Computed values

Calculations on the Cu2In2Sb(010) surface (space group No. 12) (11.5 Å thick) with DFT (PBEsol) yield a calculated energy gap of 0.00 eV. With DFT (r2SCAN), we obtain for the Mn3Fe4(101) surface (space group No. 139) (8.2 Å thick) an average distance from each atom to its closest neighbor of 2.495 Å, a distance between the top and bottom atomic planes of the slab of 8.824 Å and a minimum distance between any two atoms of 2.343 Å. Calculations on the RbLiZnO2(110) surface (space group No. 12) (12.7 Å thick) with hybrid DFT (HSE06) yield an average distance from each atom to its closest neighbor of 2.042 Å, a distance between the top and bottom atomic planes of the slab of 12.73 Å and a minimum distance between any two atoms of 1.739 Å. With optPBE-vdW, we obtain for HfZr3WC5 (space group No. 160) (remark: doubtful: the cells may differ in a second way, such as a distortion that only some of them made, so their differences needn't come from the stated change) a density of electronic states g(E) within roughly 0.4 eV on either side of the Fermi level of 0.236 states/eV per atom. With r2SCAN+rVV10, we obtain for Mg2In4Ga (space group P1) a density of electronic states g(E) within roughly 0.4 eV on either side of the Fermi level of 0.383 states/eV per atom. With DFT-LDA, we obtain for the MgPdF6(10-10) surface (space group No. 148) (4.3 Å thick) a CBM depth below vacuum of 8.23 eV. Calculations on Hf on the vanadium site in Ba3V2O8 (barium orthovanadate) (space group No. 166) (substituted fraction x = 1/4) with DFT-LDA (remark: doubtful: it includes the strain energy of another functional's geometry) yield a ΔE_sub of 1.90 eV. With AM05, we obtain for Ta5VPt2 (space group P-4m2) a density of electronic states g(E) within roughly 0.4 eV on either side of the Fermi level of 1.044 states/eV per atom, a spin polarization near EF of 2.43 % and a max. atomic spin moment ms of 0.229 μ_B. With DFT (PBEsol), we obtain for Ga substituting for B in Sc2Rh5CuB2 (space group P4/mbm) (1 in 8) a ΔE_sub of 1.17 eV. With r2SCAN+rVV10, we obtain for the Pt2AuAg8(100) surface (space group No. 12) (21.0 Å thick) (remark: doubtful: it includes the strain energy of another functional's geometry) a surface energy of 1.90 J/m^2. Calculations on the V3Se4(110) surface (space group No. 12) (9.6 Å thick) with DFT (PBEsol) (remark: not the ground state) yield a work function of 4.70 eV. Calculations on the MgLa2Y(100) surface (space group No. 12) (13.1 Å thick) with HISS yield a work function of 3.02 eV. Calculations on a freestanding sheet of GeTe (germanium(II) telluride) (space group No. 166) (3 layers thick) with DFT-LDA yield a density of electronic states g(E) within roughly 0.2 eV on either side of the Fermi level of 0.054 states/eV per atom. Calculations on Hg5O4Br2 (space group No. 72) with DFT (PBEsol) yield a calculated electronic gap between occupied and empty levels of 0.041 eV. Calculations on Mg on the Cu site in SrCu4As2 (space group No. 136) (substituted fraction x = 1/16) with DFT (r2SCAN) yield a ΔE_sub of -0.62 eV. With DFT (PBEsol), we obtain for Hg on the Al site (site 1 of 2) in Nb12MoAl3 (space group No. 47) (substituted fraction x = 1/6) a density of electronic states g(E) within roughly 0.4 eV on either side of the Fermi level of 0.969 states/eV per atom. With DFT (r2SCAN), we obtain for ordered PtTe0.5Se1.5 (space group No. 26) (remark: doubtful: it includes the strain energy of another functional's geometry) an energy of mixing ΔE_mix (reference states: PtTe2 and PtSe2, both in space group Pnma) of -13.20 meV/atom. With HISS, we obtain for the CaYPt4Sn2(11-20) surface (space group No. 187) (11.3 Å thick) a calculated energy gap of 0.00 eV. Calculations on Nb on the Mo site in Bi2MoO6 (space group No. 136) (substituted fraction x = 1/4) with optB88-vdW (remark: doubtful: it includes the strain energy of another functional's geometry) yield a ΔE_sub of -1.50 eV. Calculations on P on the Te site in In3SbTe2 (indium antimony telluride) (space group No. 164) (substituted fraction x = 1/8) with DFT (PBEsol) yield a density of electronic states g(E) within roughly 0.4 eV on either side of the Fermi level of 0.353 states/eV per atom. With r2SCAN+rVV10, we obtain for V2NAs (space group P63/mmc) a density of electronic states g(E) within roughly 0.2 eV on either side of the Fermi level of 0.769 states/eV per atom. Calculations on Cs2LiIrBr6 (space group No. 164) with rSCAN (remark: doubtful: it includes the strain energy of another functional's geometry) yield an E_form of -1.46 eV per atom. With DFT (r2SCAN), we obtain for a neutral missing Ti atom (site 2 of 2) in Ti2Se3 (space group No. 11) (selenium-rich, 30 atoms/cell) a defect formation enthalpy ΔHf of -1.02 eV. With SG4, we obtain for the Ti2ZnGe3(010) surface (space group No. 38) (3.7 Å thick) a work function of 4.27 eV.